Task: estimate the r2SCAN result for C on O's site next to Si on Ga's site in beta-Ga2O3 [C2/m].
Answer: binding energy (positive if they attract) (C_O(0) + Si_Ga(+1) → C_O–Si_Ga(+1)) -0.15 eV, binding energy (positive if they attract) (C_O(-1) + Si_Ga(+1) → C_O–Si_Ga(0)) 0.51 eV and binding energy (positive if they attract) (C_O(-2) + Si_Ga(+1) → C_O–Si_Ga(-1)) 0.90 eV